Task: estimate the r2SCAN result for Se_Ge at the 30° Shockley partial in germanium (Ge) (Fd-3m) (Burgers vector 1/6⟨112⟩, line along ⟨110⟩, glide plane (111), core structure: glide set, with its core atoms paired along the line, one defect per 16.1 Å of line).
Answer: distance from Se to its nearest atom (at the core, charge 0) 2.48 Å, Löwdin charge of Se (at the core, charge 0) -0.04 e, distance of its best site from the core's centre (charge 0) 1.0 Å and excess Voronoi volume of its best site in the clean core (charge 0) 2.3 %

Q: What does r2SCAN give for Se replacing N at a screw-type threading dislocation with a c-type Burgers vector in aluminium nitride (AlN) (P63mc) (b = [0001], line direction [0001], lowest-energy core found, one defect every 10.0 Å along the line)?
A: The distance from Se to its nearest atom (in the bulk, charge +1) is 2.28 Å and the Löwdin charge of Se (in the bulk, charge +1) is -0.15 e.